{"formula": "interstitial O near the a-Al2O3/a-InGa3Zn2O8 interface", "case": "0.9 Å into the amorphous InGa3Zn2O8 from interface 2, bonded to 1 Al + 1 In + 1 O at charge +2, bonded to 1 Ga + 1 In + 1 Zn at charge -2", "xc": "HSE06", "remark": "one site in one model; a metastable level; includes a wider rearrangement of the stack; the defect moves or rebonds away from this site; not converged with the cell's size; its depth differs with its charge; this method missed its lab check; includes rebonding", "charge transition level above the a-InGa3Zn2O8 VBM for -1 → -2, at the fixed geometry of the initial charge state [eV]": 3.09, "ionic relaxation energy in charge state -2 after a vertical transition from charge state -1 [eV]": 1.97, "mass-weighted distortion ΔQ (-1/-2) [amu^½ Å]": 6.6}
{"formula": "missing O atom near the interface of amorphous HfO2 with amorphous InGa3Zn2O8", "case": "distance to interface 2 = 2.6 Å, in a-InGa3Zn2O8, nearest neighbors 1 × Ga, 1 × In, 1 × Zn", "xc": "HSE06", "remark": "one site in one model; one charge is only metastable; the glass itself may hold the carrier; not converged with the cell's size; a lower structure may be missing; this method missed its lab check; includes rebonding", "charge transition level above the a-InGa3Zn2O8 VBM for +1 → +2, at the fixed geometry of the initial charge state [eV]": 1.87, "ionic relaxation energy in charge state +2 after a vertical transition from charge state +1 [eV]": 1.72, "mass-weighted distortion ΔQ (+2/+1) [amu^½ Å]": 17.7}